Task: estimate the harmonic transition-state theory on optB88-vdW//rev-vdW-DF2 result for Ru(acac)3* ⟶ Ru(CH3C(O)CHC(CH2)O)(acac)2* + H* over Ru(0001) at a precoverage of 13.2 Al nm⁻² (1.59 nm² cell, acac: acetylacetonate) (remark: the same calculation in rev-vdW-DF2 missed its lab check on clean surfaces' barriers; the surface itself rearranges; the search may have missed a lower arrangement of the layer; may be too fast, as any rise to the separated fragments isn't counted).
Answer: log10 k_fwd (s⁻¹) at 200 °C 6.4, log10 k_fwd (s⁻¹) at 300 °C 7.5, log10 k_fwd (s⁻¹) at 400 °C 8.3 and reactive sticking coefficient at 300 °C (log10) 0.0

Task: estimate the r²SCAN+rVV10 on r²SCAN geometries result for the recoil ejection of Cl from the surface of rearranged form of bare monoclinic HfO2(001), then modified (added HCl: 0.9 per nm²) (Cl bonded to 2 Hf atoms of the slab and 0.86 Å lower than the highest atom, initial velocity along the outward normal, 1.06 nm² supercell, T = 0 K) (remark: not checked against measurements).
Answer: unrelaxed binding energy of Cl (cost of removal as a neutral atom, all atoms fixed) 6.06 eV

Task: estimate the HSE result for the Ag(Si) defect in 3C-SiC (N↑ − N↓ equivalent to 3 μB at q = 0 and 2 μB at q = -1) (remark: the spin is unsure).
Answer: acceptor ionization energy (−/0) 1.59 eV and acceptor level (−/0) below E_c 0.63 eV

Task: estimate the r²SCAN+rVV10 result for the band of the antisymmetric C-H stretch of CH3 bonded to C (one mode per cell) at the reacting site after the step Pt(MeCp)Me3 → Pt(MeCp)Me2* + Me* on clean (111) surface of iridium (simulation cell of 1.0 nm²) (remark: not checked against measurements; other bonds also changed, which the equation doesn't show; the product may have lower forms).
Answer: surface-normal component of the infrared intensity per cell 1.9 km/mol

Task: estimate the rev-vdW-DF2//r²SCAN+rVV10 result for the reaction Si* + 2 Ga(CH3)3(g) → [2 Ga in Si's place, with 2 CH3 adsorbed]* + Si(CH3)4(g) at a top Si atom (originally bonded to 4 O) on amorphous SiO2 with 1.4 free OH groups per square nanometre (cell area 1.45 nm²) (remark: not checked against measurements; a state may be metastable; another Si also takes a fifth neighbour, which the equation doesn't show; one patch of a glass that a learned potential made; the site is in a strained three-membered ring; the surface is metastable, as it has a lower form).
Answer: conversion reaction energy -1.54 eV

Q: What does ωB97M-V/SMD//B3LYP-D4 give for H3PO4-assisted hydrolysis of the Si–N bond in the silicon nitride cluster model Si(NHSiH3)(OH)2-NHSiH3 in aqueous solution (associative attack at 1 molar etchant, with 3 more water molecules included explicitly) (remark: this method missed its lab check; another of the molecules may react from a side branch more easily; ωB97M-V's Si-N barriers are far below those from measured etch rates)?
A: The gas-phase electronic term ΔE‡_gas of the Gibbs energy of activation at 25 °C is -39.1 kJ/mol, the implicit solvation term in ΔG‡ (25 °C) is 9.7 kJ/mol, the ZPE contribution to ΔG‡ at 25 °C is 18.7 kJ/mol, the thermal enthalpy term ΔH‡_therm of the Gibbs energy of activation at 25 °C is -4.2 kJ/mol and the −TΔS contribution to ΔG‡ at 25 °C is 65.8 kJ/mol.

Q: What does HISS give for C on Si's site next to C on Si's site in β-Si3N4 in P63/m (net spin 0 μB at charge -2 and 1 μB at charge -3, in a metastable form at charge -2) (remark: it has rearranged away from the named sites; one charge is never the lowest (negative U); the carrier changes its orbital on the way; one vibration describes it poorly; such barriers missed their lab check, and real ones can be far lower)?
A: The ΔE_b for e⁻ capture (Marcus), initial charge state -2 is 0.10 eV.

Q: What does rev-vdW-DF2 give for the reaction MoO2(acac)2* → MoO2(CH3C(O)CHC(CH2)O)(acac)* + H* on Mo(321) precovered with 5.4 CO per nm² (1.67 nm² cell, acac: acetylacetonate) (remark: this method missed its lab check on clean surfaces' barriers; the surface itself rearranges; the layer rearranges into a higher form than its reference, and a lower one may exist; the clean surface was searched harder than the layer; it binds differently on the clean surface)?
A: The ΔE_a,app (covered − clean), with gas-phase reference states is 2.57 eV.